DFT results

- SnIr₂S₅ [P2/m]: r2SCAN and r2SCAN+rVV10 highest polar longitudinal frequency 425 cm-1
- BaGa₂SiSe₆ [P1]: r2SCAN and r2SCAN+rVV10 static permittivity 12.8
- BeGeN2 [Pna21], holes: HSE06 + SOC highest power factor over relaxation time (300 K) 13 ×10¹⁰ W/(m K² s), highest power factor over relaxation time (600 K) 38 ×10¹⁰ W/(m K² s), highest power factor over relaxation time (900 K) 65 ×10¹⁰ W/(m K² s)
- MgH4C4O6 [I222]: r2SCAN electronic permittivity 2.55, ionic permittivity 1.82, refractive index 1.60, birefringence 0.045, reflectance below the gap 0.053, electronic polarisability 10.8 Å³ per formula unit